Computed values

crystal	symmetry	method	remark	ΔH_mix relative to Mg2Pt2Ga (Immm) and Mg2Au2Ga (Immm) [meV/atom]
Mg4Pt3AuGa2	C2	rev-vdW-DF2	doubtful: it includes the strain energy of another functional's geometry	-3.946